| Formula | System | Method | Remark | Distance between the closest pair of nickel and bromine atoms [Å] | Br–Ni–Br valence angle [degrees] |
|---|---|---|---|---|---|
| gaseous NiBr2⁺ | doublet, rearranged, cation of: nickel dibromide | ωB97X-D3(BJ) | a ground state's spin is unsure | 2.268 | 74 |